Computed values

Si2H6 adsorbed on Si-terminated MnP-type RhSi(011) (axes b < a < c) precovered with 4.4 PF3 per nm², slab area 1.58 × 10⁻¹⁴ cm² per cell | rev-vdW-DF2 (remark: this method missed its lab check on clean surfaces; an adsorbed state may be short-lived) | adsorption energy (negative if bound) -0.33 eV
reaction Ir(EtCp)(cod)* → Ir(cyclo[CCH2CH2CHCHCH2CH2CH])(EtCp)* + H* on Ir(211) precovered with 5.5 H per nm², 1.82 nm² cell, cod: 1,5-cyclooctadiene | optB88-vdW//rev-vdW-DF2 (remark: the same calculation in rev-vdW-DF2 missed its lab check on clean surfaces' barriers; the barrier may be far too high, as the path may not begin at the reactant's lowest pose; any barrier to entering the layer is left out) | energy of the transition state relative to the gas-phase reactant -2.00 eV
amorphous In-Ga-Zn oxide (In:Ga:Zn = 4:1:1), O atom (bonded to 3 In and 1 Zn; 3.36 Å from the defect) at interstitial H (charge +1; as a hydroxyl; nearest metals Zn at 2.5 Å, In at 2.6 Å, In at 2.6 Å, In at 3.3 Å and Zn at 3.4 Å) | LAK on r2SCAN geometries (remark: such values missed their lab check; a learned potential made the glass) | quadrupole coupling C_Q of ¹⁷O -2.68 MHz
RuCl₂(CO)₃ adsorbate on Al-terminated RuAl(100) bearing 13.0 H atoms nm⁻², slab area 1.07 × 10⁻¹⁴ cm² per cell | r2SCAN+rVV10//rev-vdW-DF2 (remark: the same calculation in rev-vdW-DF2 missed its lab check on clean surfaces; the layer rearranges into a higher form than its reference, and a lower one may exist; it may split as it lands) | adsorption energy (negative if bound) -5.25 eV
silanol-terminated SiO₂(101) in the α-cristobalite structure, α_OH = 4.9 OH/nm² (single silanols only), reaction O-Ti(C5H5)(NMe2)2* + O3 → O-Ti(NMe2)2(C5H5O3)* (oxidant's insertion; following O-H* + TiCp(NMe2)3 → O-Ti(C5H5)(NMe2)2* + HNMe2; the grafted Ti is bonded to one O of the surface), slab model with a 1.63 nm² lateral cell | r2SCAN+rVV10 (remark: not checked against measurements; an electron probably moves on adsorption; the surface has already gained unpaired spins) | adsorption energy before reaction (negative if bound) -1.13 eV
near-interface C interstitial in nitrided SiO₂/4H-SiC on the polar faces, 2.2 Å into the amorphous SiO2 from interface 2, the C face, (000-1), of 4H-SiC against nitrided SiO2, bonded to 1 O + 1 Si at charge +2, bonded to 1 O + 2 Si at charge -2, Fermi level at the VBM of 4H-SiC, against graphite | HISS (remark: one site in one model; includes a wider rearrangement of the stack; not converged with the cell's size; not checked against measurements) | formation energy (charge +2) 1.87 eV
niobium disilicide (space group P6₂22), isolated [0001] nanowire with a diameter of 1.01 nm, made, 36-atom Nb₁₂Si₂₄ repeat unit | PBEsol on rescaled r2SCAN geometries (remark: this method missed its lab check on elements' work functions; partly reconstructed from the ideal cut) | work function 4.18 eV
Al₂O₃ on InP(001) (In-term.), O atom (bonded to 2 Al at 1.78 to 1.81 Å and 1 In at 2.15 Å; 4.8 Å from the defect's centre; 1.2 Å into the amorphous Al2O3 from the interface) at an In dangling bond (backed by two P and one O) (charge +1; 0.9 Å into the InP from the interface) in a stack | r2SCAN ΔSCF on HSE06 geometries (remark: atoms' shifts narrowly missed their lab check; one small model of the interface; includes a wider rearrangement of the stack) | core-level O 1s binding-energy shift (relative to the same atom without the defect) 0.70 eV
single interstitial Hf atom in a-W₃₆Si₁₄N₅₀, largest-void insertion with ionic relaxation, mean of the per-site values | RPBE on r2SCAN geometries (remark: the same calculation in r2SCAN missed its lab check; a learned potential made the glass; an estimate, as the glass settled further at some sites; single hops understate the barrier to diffusion) | solution energy at the easiest hop's saddle (against bulk Hf) 0.36 eV
O₂ on the GaAs(100)-(2×2):As-S dimer surface, coverage 0.78 per nm², reacted: split into 2 × O (on As and Ga), 1 O-O bond opened | RPBE-D3//r2SCAN+rVV10 (remark: not checked against measurements; other products may be lower) | reactive adsorption energy from the gas (negative if exothermic) -3.01 eV
GeSe with an amorphous structure, one H2O molecule, diffusion bottleneck in a single cell, its center 2.62 Å from the closest atom of the guest-free glass, closest contact d(H–Se) = 2.33 Å | rev-vdW-DF2 on r2SCAN+rVV10 geometries (remark: not checked against measurements; a learned potential made the glass) | barrier to permeation (highest point of the easiest path through the glass, relative to the free gas) 0.09 eV | barrier to diffusion (highest point of the easiest path through the glass, relative to the lowest site) 0.69 eV
aminated monoclinic HfO₂(001) (bridging NH₂: 3.8 nm⁻², bridging OH: 3.8 nm⁻²), surface Hf atom (bonded to 5 O, and to O of the adsorbate; 1.4 Å below the adsorbate-free surface's top heavy atom) beside reacted atomic O (turned into H2NO (with NH2 from the slab, on Hf)), 0.95 nm⁻² coverage | r2SCAN on r2SCAN+rVV10 geometries (remark: the surface is metastable, as it has a lower form; other products may be lower) | Bader charge of Hf (ground state) 2.60 e | Bader charge of Hf (with the core hole, counting its charge) 2.73 e
ordered Hf₀.₅Zr₀.₅O₂ (space group Pc), La_Zr–Hᵢ center, polar orthorhombic phase, Hf and Zr in alternate (001) planes, charge 0, atom: Hf with 7 O at 2.02 to 2.29 Å, 3.8 Å from the defect | r2SCAN | Bader charge of Hf (ground state) 2.64 e | change in the Bader charge of Hf (from the perfect crystal) -0.02 e
GaAlSb2 (space group P-4m2), interstitial Si, an ordered alloy, with the pure elements as reservoirs | HSE06 (remark: a lower state may be missing; not checked against measurements) | formation energy with Fermi level in mid gap 3.24 eV | most stable charge with Fermi level in mid gap 2 e | formation energy with Fermi level at valence band top (charge +2) 2.15 eV | formation energy with Fermi level at valence band top (charge 0) 3.40 eV | formation energy with Fermi level at valence band top (charge -1) 4.43 eV
S substituting for one Ni atom at a depth of 5.0 Å in Ni/Si-terminated NiSi(010), cell edges b₀ < a₀ < c₀ | rev-vdW-DF2 (remark: this method missed its lab check on pure metals) | substitution energy (S taken from gaseous H2S minus H2, Ni returned to ferromagnetic solid Ni) 3.08 eV
bare Rh(111), band of the in-plane vibration of H bonded to three Rh (the higher in wavenumber of 2 such; one mode per cell) at the reacting site after the step N2H4 → NHNH2* + H* (N2H4 dissociates at a bond to H), 1.0 nm² cell | PBEsol (remark: not checked against measurements; the product may have lower forms) | infrared intensity (per cell, field normal to the surface) 0.0 km/mol
Mg/Ta-codoped HfO₂ in the antipolar Pbca phase, 6.25 cation% Mg and 12.5 cation% Ta, cell and ions relaxed to zero stress, single Hf₂₆Ta₄Mg₂O₆₄ SQS cell | HSE06 on r2SCAN+rVV10 geometries (remark: not checked against measurements) | calculated band gap (counting any defect levels) 4.77 eV
reaction Mo((CH₃)₃CN)2Cl₂* → Mo(CH₃C(CH₂)(CH₃)N)((CH₃)₃CN)Cl₂* + H* on Mo(110) precovered with 11.4 Si per nm², slab area 1.75 × 10⁻¹⁴ cm² per cell | harmonic transition-state theory on r2SCAN+rVV10//rev-vdW-DF2 (remark: the same calculation in rev-vdW-DF2 missed its lab check on clean surfaces' barriers; the surface itself rearranges; an adsorbed state may be short-lived; may be too fast, as any rise to the separated fragments isn't counted) | log10 of the forward rate constant in s⁻¹ (200 °C) -4.7 | log10 of the forward rate constant in s⁻¹ (300 °C) -1.7 | log10 of the forward rate constant in s⁻¹ (400 °C) 0.4
gallium nitride, B_Ga–Fᵢ center, charge 0, spin 1/2, about Cs symmetry, nucleus: N with 4 Ga at 1.90 to 1.96 Å, 2.63 Å from the atom with the most spin, mean of 2 alike | PBEsol on HSE06 geometries | isotropic ¹⁴N hyperfine coupling a 6.98 MHz | axial ¹⁴N hyperfine coupling b (A∥ = a + 2b) 2.22 MHz | quadrupole coupling eQVzz/h of ¹⁴N -0.65 MHz | net spin on the atom (in its Voronoi cell) 0.040 electrons
splitting of chemisorbed W(C₆H₆) into a tungsten adatom and adsorbed C₆H₆ on W(110) | r2SCAN+rVV10//rev-vdW-DF2 (remark: this method puts whole depositions too far uphill; an adsorbate's ring lies on the surface, and has nearly left its metal) | reaction energy (each species adsorbed separately) -0.08 eV
Ru_Se defect in a free-standing 2H-MoSe₂ monolayer | dielectric-dependent range-separated hybrid r2SCAN | most stable charge with Fermi level in mid gap 0.00 e | highest stable charge 1 e | lowest stable charge -1 e
fluorinated α-Al₂O₃(0001) with 15.3 F/nm², ligand transfer F* + Al(CH3)3 → CH3* + AlF(CH3)2, which hands CH3 to a top Al atom (originally bonded to 3 O and 3 F; already with 1 CH3 in place of as many F), periodic surface cell, 1.37 nm² in area | transition-state theory on HSE06-D3(BJ)//r2SCAN+rVV10 (remark: r2SCAN+rVV10 missed its lab check on barriers; a surface atom is also pulled from its site; other bonds change too; the products lie above the transition state) | log10 of the rate constant of crossing the barrier in s⁻¹ (from the adsorbed state, 150 °C) -13.2 | log10 of the rate constant of crossing the barrier in s⁻¹ (from the adsorbed state, 250 °C) -8.2 | log10 of the rate constant of crossing the barrier in s⁻¹ (from the adsorbed state, 350 °C) -4.9
Si(111), with one H on each top Si atom, surface Si atom (bonded to 3 Si, and to C of the adsorbate; level with the adsorbate-free surface's top heavy atom) beside reacted CH2 (turned into CH3 (with H from the slab, on Si)), coverage 0.87 per nm² | r2SCAN on r2SCAN+rVV10 geometries (remark: other products may be lower) | Bader charge of Si (ground state) 0.88 e | Bader charge of Si (with the core hole, counting its charge) -0.74 e
gas-phase abstraction Ru(chd)(CO)3 + F → Ru(cyclo[CH2CHCHCHCHCH])(CO)3 + HF, chd: 1,3-cyclohexadiene | r2SCAN-D4//ωB97X-D3(BJ) (remark: the same calculation in ωB97M-V missed its lab check on transition metals' reaction enthalpies) | reaction enthalpy at 298 K -210.1 kJ/mol